Relaxed structures from a DFT study of the reaction SiH4(g) → SiH3* + H* (dissociative adsorption) at the two atoms of one dimer (bare Si and bare Si) on clean Si0.75Ge0.25(001)-2×1

They can include metastable forms and reference structures, such as a clean host or a free molecule. Learned potentials proposed many of the starting structures, and made any amorphous part.

A slab (Ge27H36Si86), relaxed in r2SCAN+rVV10 with the first 64 atoms held:
149
Lattice="15.5313 0 0 0 15.5313 0 0 0 25" pbc="T T F"
H 1.941 0.808 6.032
H 5.824 0.808 6.032
H 9.707 0.808 6.032
H 13.59 0.77 6
H 1.941 3.074 6.032
H 5.824 3.074 6.032
H 9.707 3.074 6.032
H 13.59 3.112 6
H 1.941 4.691 6.032
H 5.824 4.691 6.032
H 9.707 4.653 6
H 13.59 4.653 6
H 1.941 6.957 6.032
H 5.824 6.957 6.032
H 9.707 6.995 6
H 13.59 6.995 6
H 1.941 8.536 6
H 5.824 8.574 6.032
H 9.707 8.574 6.032
H 13.59 8.574 6.032
H 5.824 10.84 6.032
H 9.707 10.84 6.032
H 13.59 10.84 6.032
H 1.941 10.878 6
H 1.941 12.457 6.032
H 5.824 12.457 6.032
H 9.707 12.457 6.032
H 13.59 12.457 6.032
H 1.941 14.723 6.032
H 5.824 14.723 6.032
H 9.707 14.723 6.032
H 13.59 14.723 6.032
Si 1.941 1.941 7
Si 5.824 1.941 7
Si 9.707 1.941 7
Ge 13.59 1.941 7
Si 1.941 5.824 7
Si 5.824 5.824 7
Ge 9.707 5.824 7
Ge 13.59 5.824 7
Ge 1.941 9.707 7
Si 5.824 9.707 7
Si 9.707 9.707 7
Si 13.59 9.707 7
Si 1.941 13.59 7
Si 5.824 13.59 7
Si 9.707 13.59 7
Si 13.59 13.59 7
Si 0 1.941 8.373
Ge 3.883 1.941 8.373
Si 7.766 1.941 8.373
Si 11.649 1.941 8.373
Ge 0 5.824 8.373
Si 3.883 5.824 8.373
Si 7.766 5.824 8.373
Si 11.649 5.824 8.373
Si 0 9.707 8.373
Si 3.883 9.707 8.373
Si 7.766 9.707 8.373
Si 11.649 9.707 8.373
Ge 0 13.59 8.373
Ge 3.883 13.59 8.373
Si 7.766 13.59 8.373
Si 11.649 13.59 8.373
Si 7.73 0.001 9.725
Si 7.707 3.885 9.719
Si 11.704 3.883 9.702
Si 15.493 3.856 9.741
Si 0.005 7.793 9.744
Si 3.914 7.769 9.712
Si 3.898 11.626 9.746
Si 7.755 11.647 9.72
Si 11.67 11.647 9.705
Si 15.52 11.624 9.729
Si 15.499 0.026 9.756
Si 3.898 3.906 9.753
Ge 7.718 7.763 9.753
Ge 11.67 7.767 9.762
Ge 3.929 15.528 9.803
Ge 11.683 15.53 9.774
Si 1.92 0.01 11.04
Si 1.917 3.877 11.015
Ge 9.716 3.881 11.005
Si 1.971 7.774 11.004
Si 1.932 11.649 11.015
Si 9.721 11.643 10.99
Si 9.662 15.525 11.035
Si 9.686 7.769 11.065
Si 13.621 0.009 11.231
Si 5.813 3.888 11.174
Si 13.584 3.852 11.163
Si 5.782 7.765 11.172
Ge 13.639 7.792 11.245
Ge 13.594 11.648 11.179
Ge 5.834 11.665 11.211
Si 5.872 15.508 11.211
Si 1.931 1.943 12.349
Si 1.927 5.827 12.323
Si 1.943 9.709 12.341
Si 9.725 9.725 12.339
Si 1.946 13.597 12.339
Si 9.698 13.573 12.319
Si 9.708 1.92 12.363
Si 9.73 5.832 12.366
Ge 5.785 1.94 12.615
Si 13.544 1.952 12.598
Ge 5.789 5.834 12.617
Si 5.847 13.619 12.649
Si 13.641 13.602 12.603
Ge 13.599 5.771 12.654
Ge 5.837 9.663 12.661
Si 13.598 9.741 12.672
Si 3.727 1.841 13.893
Ge 7.867 1.803 13.937
Ge 0.053 2.047 13.908
Si 11.537 2.073 13.882
Si 0.146 5.711 13.898
Si 11.517 5.716 13.895
Si 3.722 5.93 13.88
Ge 7.885 5.994 13.931
Si 3.747 9.554 13.893
Si 7.93 9.583 13.905
Si 0.12 9.832 13.886
Si 11.532 9.817 13.857
Si 0.12 13.474 13.869
Ge 11.58 13.487 13.873
Si 3.782 13.734 13.853
Si 7.902 13.67 13.877
Si 10.672 0.025 14.614
Si 2.869 3.886 14.61
Si 0.986 7.776 14.61
Si 8.778 11.629 14.597
Si 0.974 15.509 14.638
Ge 2.918 11.655 14.665
Ge 8.788 3.895 14.768
Si 10.754 7.779 14.756
Si 3.2 7.747 15.329
Si 10.997 11.617 15.339
Si 0.618 11.658 15.345
Si 0.666 3.911 15.372
Si 11.111 3.89 15.377
Si 8.454 7.828 15.431
Si 8.464 15.458 15.355
Ge 3.269 0 15.464
H 11.688 7.876 16.293
Si 11.219 7.716 17.764
H 10.515 6.427 17.859
H 10.388 8.89 18.08
H 12.511 7.713 18.491
